Simulation summary

We ran r2SCAN+rVV10 on a surface Cu atom (bonded to 9 Cu, and to Zr of the adsorbate; 0.1 Å above the adsorbate-free surface's top heavy atom) beside intact adsorbed Zr(NEtMe)4 on adsorbate-free Cu (111) facet (adsorbate coverage of 0.67 per nm²) and found that its shortest bond length Cu-Cu is 2.46 Å, its longest bond length Cu-Cu is 2.58 Å and its bond length Cu-Zr (to the adsorbate) is 3.08 Å.